Relaxed structures from a DFT study of these cases:
- the reaction In* + 3 HCl(g) + PMe3(g) → In vacancy holding 3 H + InCl3(PMe3)(g) at a top In atom (originally bonded to 5 O) on bare bixbyite In2O3(111)
- the reaction InCl3* + PMe3(g) → InCl3(PMe3)* at a top In atom (originally bonded to 5 O) on bare bixbyite In2O3(111)
- the reaction InCl3(PMe3)* + 3 H* (on O) → In vacancy holding 3 H + InCl3(PMe3)(g) at a top In atom (originally bonded to 5 O) on bare bixbyite In2O3(111)
- a top In atom (originally bonded to 5 O) carrying 3 Cl and 1 PMe3 (the surface has 3 H on its O atoms) on bare bixbyite In2O3(111)
- the etch reaction 1/2 In2O3(s) + 3 HCl(g) + PMe3(g) → InCl3(PMe3)(g) + 1.5 H2O(g) of bulk In2O3 (Ia-3)
- a top In atom (originally bonded to 5 O) carrying 3 Cl (the surface has 3 H on its O atoms) on bare bixbyite In2O3(111)

They can include metastable forms and reference structures, such as a clean host or a free molecule. Learned potentials proposed many of the starting structures, and made any amorphous part.

A slab (C3Cl3H12In48O72P), relaxed in r2SCAN+rVV10 with the first 40 atoms held:
139
Lattice="14.3236 0 0 -7.1618 12.4046 0 0 0 27.5" pbc="T T F"
O -0.072 6.263 6
O 1.769 9.211 6
O -1.705 9.331 6
O 3.417 6.011 6.369
O -3.668 6.436 6.37
O 0.243 12.359 6.369
O 10.505 0.03 6.508
O 8.788 2.981 6.468
O 1.933 3.287 6.508
O 5.347 3.3 6.468
O 7.343 6.12 6.468
O 9.039 9.083 6.508
In -0.003 8.268 6.784
In 6.966 1.944 6.857
In 9.152 5.06 6.857
In 5.36 5.396 6.857
In -1.804 5.543 6.966
In 3.259 8.071 6.965
In -1.463 11.191 6.966
In 10.611 2.016 7.104
In 3.6 2.203 7.105
In 1.517 5.307 7.093
In 7.267 8.181 7.105
In -3.327 8.433 7.094
In 1.802 11.065 7.093
In 0.326 2.225 7.333
In -5.4 11.005 7.333
In 5.066 11.575 7.333
O 1.904 0.682 7.372
O 12.775 1.308 7.37
O 6.798 10.41 7.373
O 5.116 0.781 7.595
O 11.085 4.04 7.595
O 5.277 7.579 7.595
O -0.346 4.232 7.854
O 3.665 9.989 7.854
O -3.326 10.585 7.854
O 1.596 7.308 8.069
O -1.633 7.364 8.07
O 0.03 10.133 8.069
O 7.248 2.186 8.943
O 8.78 5.149 8.946
O 5.433 5.062 8.974
O 10.528 1.808 9.221
O 3.481 2.386 9.243
O 7.477 8.204 9.234
O 1.964 4.839 9.409
O -3.919 8.297 9.359
O 1.972 11.624 9.362
O 0.298 1.988 9.461
O -5.591 11.143 9.475
O 5.276 11.677 9.472
In 10.527 3.99 9.735
In 2.049 0.845 9.777
In 5.372 1.326 9.79
In 12.576 1.362 9.824
In 5.58 7.111 9.766
In 6.844 10.215 9.815
In 0.008 4.136 9.971
In 7.135 4.127 9.981
In -3.567 10.326 9.961
In 3.567 10.327 9.98
In 1.753 6.889 10.106
In -2.046 7.443 10.122
In 0.286 10.443 10.121
In 8.727 1.14 10.154
In 8.965 6.968 10.154
In 3.828 4.228 10.339
O -0.294 6.273 10.463
O 1.874 8.977 10.494
O -1.597 9.549 10.51
O -1.94 3.402 10.574
O 5.179 9.027 10.592
O -3.26 12.379 10.57
O 6.845 0.064 10.734
O 10.824 5.875 10.687
O 3.792 6.441 10.767
O 5.571 3.094 11.027
O 8.887 3.236 10.96
O 7.102 6.083 11
O 1.625 0.991 11.841
O 12.714 0.968 11.88
O 7.131 10.559 11.863
O 0.281 4.043 12.103
O -3.817 10.111 12.111
O 3.473 10.68 12.109
O 9.142 0.724 12.269
O 9.211 7.527 12.321
O -1.951 7.535 12.43
H 6.458 2.559 12.526
O 3.16 4.24 12.451
O 0.289 10.248 12.498
In -0.368 6.046 12.604
O 1.473 7.001 12.647
In 2.055 9.117 12.634
In -1.79 9.621 12.696
In -3.929 12.239 12.686
In 7.228 0.024 12.846
In 10.725 6.082 12.814
In -1.542 2.974 12.856
In 3.558 6.26 12.88
In 5.335 9.596 12.852
In 11.069 0.189 13.004
In 1.75 2.793 13.011
In 9.04 2.909 13.035
In 8.62 9.501 12.954
In 14.297 0.02 13.112
In 7.418 6.41 13.063
O 7.013 2.176 13.255
H 5.477 4.643 13.426
O -1.935 11.803 13.423
O -1.963 4.984 13.464
O 8.978 5.001 13.464
O 3.779 8.25 13.455
O 10.92 2.256 13.631
O 5.506 5.598 13.586
O 6.939 8.37 13.617
O -5.472 11.371 13.928
O 5.405 11.452 13.946
O 3.331 1.608 13.953
O 0.048 1.996 13.963
H 4.16 2.103 13.987
Cl -1.939 9.27 15.254
Cl 0.617 11.841 15.316
In -1.96 11.949 15.504
H 1.496 0.696 15.854
H -5.659 10.263 15.882
Cl 5.492 1.706 16.545
C 1.99 0.699 16.826
C -5.121 10.199 16.829
H 2.59 1.604 16.918
H -4.504 9.301 16.854
P -4.084 11.672 16.954
H 1.246 0.657 17.625
H -5.832 10.185 17.657
C -3.461 11.682 18.66
H 4.306 0.171 18.811
H -2.845 10.8 18.837
H -4.297 11.681 19.362
